Calculated properties

4H-SiC(0001), with one OH on each top Si atom, reaction O-H* + MoO2Cl2 → O-MoO2Cl* + HCl (first ligand exchange), periodic surface cell, 0.98 nm² by HSE06-D3(BJ)//r2SCAN+rVV10 (remark: r2SCAN+rVV10 missed its lab check on barriers; a higher saddle may lie on the way; on the hexagonally stacked one of this polytype's two terraces) → activation barrier (from the adsorbed state) 0.67 eV, transition-state energy (relative to the separated reactants) 0.15 eV, reverse barrier (from the adsorbed products) 0.93 eV, overall barrier (largest rise from any state to a later one, desorption included) 0.67 eV
(2×1)-reconstructed Si₀.₅Ge₀.₅(100) with each dimer atom capped by one H, reaction Si-H* + Hf(NMe2)4 → Si-Hf(NMe2)3* + HNMe2 (Hf(NMe2)4 = tetrakis(dimethylamido)hafnium), simulation cell cross-section 1.22 nm² by ωB97M-V//r2SCAN+rVV10 (remark: r2SCAN+rVV10 missed its lab check on barriers; a lower path may exist; one random arrangement of the alloy) → activation barrier (from the adsorbed state) 0.81 eV, transition-state energy (relative to the separated reactants) 0.00 eV